First-principles data

With r2SCAN+rVV10, we obtain for the (110) surface plane of LiIn$_5$O$_8$ (space group F-43m) a surface formation energy of 1.34 J/m². Calculations on the (10-13) surface of Li2CaAu3 (space group P63/mmc) with r²SCAN yield a surface formation energy of 0.80 J/m². With r²SCAN, we obtain for the (101) surface plane of CaPbAl$_4$O$_8$ (space group Imm2) a surface formation energy of 1.50 J/m². Calculations on the (131) surface plane of LaSnH (space group Cmcm) with r²SCAN yield a surface formation energy of 0.77 J/m². With r²SCAN, we obtain for the (-121) surface plane of TiBe$_8$Sn$_7$As$_{12}$P$_4$ (space group P1) a surface formation energy of 0.91 J/m². With r²SCAN, we obtain for the (10-1) surface plane of Ca$_3$CuAg (space group P2$_1$/m) a surface formation energy of 0.62 J/m². Calculations on the (10-1) surface plane of Hf$_7$IrO$_{16}$ (space group P1) with r²SCAN (remark: may be polar) yield a surface formation energy of 1.47 J/m². With r2SCAN+rVV10, we obtain for the (221) surface of UB4 (space group P4/mbm) a surface formation energy of 2.37 J/m². With r²SCAN, we obtain for the (105) surface plane of La$_3$Cu$_2$ (space group I4/mmm) a surface formation energy of 0.83 J/m². Calculations on the (211) surface plane of W$_5$Mo$_4$ (space group I4/mmm) with r²SCAN yield a surface formation energy of 3.56 J/m². Calculations on the (010) surface of Ga3SiCN3 (space group Pmn21) with r2SCAN+rVV10 yield a surface formation energy of 2.31 J/m². With r²SCAN, we obtain for the (01-12) surface plane of Chevrel phase CaMo$_6$S$_8$ a surface formation energy of 0.62 J/m². Calculations on the (010) surface plane of MgGa$_2$GeN$_4$ (space group Pmn2$_1$) with r2SCAN+rVV10 yield a surface formation energy of 2.02 J/m². With r²SCAN, we obtain for the (021) surface of Sc3BO6 (space group Pnma) a surface formation energy of 1.37 J/m². Calculations on the (1-11) surface of Zn8Ge4Si4SbP15 (space group P1) with r²SCAN yield a surface formation energy of 0.98 J/m². Calculations on the (20-21) surface plane of WCo$_7$ (space group P-6m2) with r²SCAN yield a surface formation energy of 2.63 J/m². With r2SCAN+U, we obtain for the (1-10) surface plane of Nd$_8$Cr$_7$RhO$_{24}$ (space group P-1) a surface formation energy of 1.71 J/m². With r2SCAN+rVV10, we obtain for the (01-15) surface of Sb8Te9 (space group R-3m) (remark: perhaps lowered by a distortion) a surface formation energy of 0.42 J/m². Calculations on the (331) surface plane of fluorite-type PtSn$_2$ (space group Fm-3m) with r²SCAN yield a surface formation energy of 0.65 J/m². With r²SCAN, we obtain for the (210) surface plane of Pt$_2$Al (space group Pnma) a surface formation energy of 1.67 J/m². Calculations on the (100) surface plane of MgCuAs (space group Pnma) with r²SCAN (remark: may be polar) yield a surface formation energy of 0.85 J/m². Calculations on the (111) surface of La2SnSb (space group Cmcm) with PBEsol yield a surface formation energy of 0.69 J/m². Calculations on the (101) surface plane of tetragonal AgGaS$_2$ with r2SCAN+rVV10 yield a surface formation energy of 0.61 J/m². Calculations on the (0001) surface plane of Ba$_3$Si$_6$O$_{12}$N$_2$ (space group P-3) with r²SCAN (remark: may be polar) yield a surface formation energy of 1.34 J/m². Calculations on the (001) surface plane of Ta$_5$W (space group C2/m) with r²SCAN yield a surface formation energy of 2.85 J/m². Calculations on the (001) surface plane of HfZrTi$_2$As$_2$ (space group I4mm) with r²SCAN yield a surface formation energy of 1.98 J/m². With r2SCAN+rVV10, we obtain for the (112) surface plane of Sc$_5$Ga$_2$Sb (space group Cmcm) a surface formation energy of 1.43 J/m². Calculations on the (112) surface plane of Mn$_2$AgZn$_9$ (space group P4/mmm) with r²SCAN yield a surface formation energy of 1.06 J/m². Calculations on the (211) surface plane of Ca$_3$InO (space group Pm-3m) with r²SCAN yield a surface formation energy of 0.88 J/m². Calculations on the (02-21) surface plane of Zr$_2$NiAl$_3$ (space group R-3m) with r²SCAN yield a surface formation energy of 1.87 J/m². Calculations on the (001) surface plane of LaNi$_2$Al$_5$ (space group Immm) (without spin polarization) with r²SCAN yield a surface formation energy of 1.57 J/m². Calculations on the (0001) surface plane of ZrGeO$_3$ (space group R-3) with r2SCAN+rVV10 yield a surface formation energy of 0.13 J/m².